DFT results

PBE0-D3(BJ)//ωB97X-D3(BJ) run on gaseous IrI, name: iridium monoiodide (remark: the singlet is spin-contaminated, so the true gap is probably about twice this) finished: E(singlet) − E(triplet) = 0.33 eV